First-principles data

Q: What does GGA-PBEsol give for Cs2SnBrCl3I2 (Fmm2) (+3% biaxial strain in the (100) plane) (remark: doubtful)?
A: The direction-averaged optical dielectric constant is 3.865 and the static refractive index n(0) averaged over directions is 1.966.